When B at the Σ3 (110) twist grain boundary in bcc W (interstitial, 2.35 solute atoms per nm²) is calculated with r2SCAN + Landauer transport (remark: this method missed its lab check on pure metals' clean boundaries; the functionals differ widely on the added resistance; may not be converged), the Δγ_GB (specific resistance change from the clean GB) is -0.13 fΩ m², the RA is 1.38 fΩ m², the mean probability of electron backscattering at the interface is 52.6 % and the Landauer conductance divided by cross-sectional area is 0.3810 ×10¹⁵ S/m².